Computed values

With HSE06 on r2SCAN geometries, we obtain for the recoil ejection of H from the surface of aminated monoclinic HfO2(001), with 3.8 bridging NH2 and 3.8 bridging OH per nm² (kick along the outward normal to the H atom, which has 1 H-N bond to the surface and is outermost, 1.06 nm² cell at 0 K) (remark: not checked against measurements) a frozen-geometry removal energy E_rem of neutral H of 5.16 eV.